r2SCAN gives tetragonal Al3CoRh2 (P4/mmm) a net magnetic moment of 0.08 μB/atom.
r²SCAN-L gives B2 uranium arsenide a net magnetic moment of 1.49 μB/atom.
r²SCAN+D3(BJ) gives orthorhombic Br5ClTi2 (Amm2) (using the Zr2Br5Cl cell parameters) (remark: doubtful: two programs disagree under rVV10) a net magnetic moment of 0.25 μB/atom.
BEEF-vdW gives orthorhombic Ag2V (Cmcm) a net magnetic moment of 0.00 μB/atom.
r2SCAN gives orthorhombic manganese tetraboride (Immm) a net magnetic moment of 0.13 μB/atom.
BEEF-vdW gives HoFe3Cu2 (P6/mmm) a net magnetic moment of 1.76 μB/atom.
rMS-RPBEl gives rhombohedral CoFe (R-3m) (using the FePt cell parameters) a net magnetic moment of 2.41 μB/atom. In experiments on unstrained CoFe (CuZn type, Pm-3m), the saturation moment per atom is 2.35 μB (0 K, ordered state).
LDA gives Fe4PtPdNi2 (Cmmm) (at 5 GPa) a net magnetic moment of 1.54 μB/atom.
r2SCAN gives hexagonal AlCoPt (P6_3/mmc) a net magnetic moment of 0.41 μB/atom.
rMS-RPBEl predicts that tetragonal CdFePt6 (P4/mmm) has a net magnetic moment of 0.53 μB/atom.
BEEF-vdW predicts that trigonal Co3GeOs2 (P-3m1) has a net magnetic moment of 0.41 μB/atom.
TM gives trigonal O6SnV2 (P-31m) (ferromagnetic (11-20) planes stacked antiferromagnetically) a net magnetic moment of 0.00 μB/atom.
PBEsol gives Cr3CoAl4 (P4/mmm) a net magnetic moment of 0.95 μB/atom.
v2-sregTM predicts that CrV2CN2 (I4/mmm) (remark: not the ground state) has a net magnetic moment of 0.19 μB/atom.
vdW-DF-C09 predicts that orthorhombic FeGe4La2Pd (Amm2) (FM state) has a net magnetic moment of 0.21 μB/atom.
OFR2 gives CaCePd2As2 (Pmma) (-2.4% uniaxial strain along [001]) a net magnetic moment of 0.09 μB/atom.
PBEsol predicts that trigonal BiCl6KMn (P312) (FM state) has a net magnetic moment of 0.56 μB/atom.
LDA+SOC gives tetragonal Al4Co5Ge (P4/mmm) a net magnetic moment of 0.10 μB/atom.
HISS gives tetragonal CoPt4Ru2Ti (P4/mmm) (remark: not the ground state) a net magnetic moment of 0.78 μB/atom.
r2SCAN predicts that trigonal CsF6KRh (P3m1) (+1.5% shear, axes [0001] and [1-100]) has a net magnetic moment of 0.11 μB/atom.
vdW-DF2 predicts that tetragonal CoGeRh2 (I4/mmm) has a net magnetic moment of 0.53 μB/atom.
PBEsol gives ErP (Fm-3m) (+3.6% biaxial strain in the (110) plane) (remark: not the ground state) a net magnetic moment of 1.39 μB/atom.
r²SCAN-L gives Cu3Au-type Pt3V (+2% equibiaxial strain in (001)) a net magnetic moment of 0.33 μB/atom. In experiments on unstrained Pt3V (Cu3Au type, Pm-3m), the saturation moment per atom is 0.0253 μB (atomically ordered).
r2SCAN gives tetragonal copper iron sulfide (I-4) (+4.5% strain applied along the [001] axis) a net magnetic moment of 0.00 μB/atom.